{"compound": "TaTiV₃Cu", "space_group": "No. 160", "method": "DFT-LDA", "remark": "doubtful: it includes the strain energy of another functional's geometry", "energy of mixing from Ti2V3Cu and Ta2V3Cu in the R-3m structure [meV/atom]": 3.600}